DFT results

1. β-Ge3N4 [P63/m]: hybrid DFT (HSE06) ΔEf -0.09 eV per atom; vs measured: Ge3N4 (phase not stated): formation enthalpy -65.3 kJ/mol (298 K)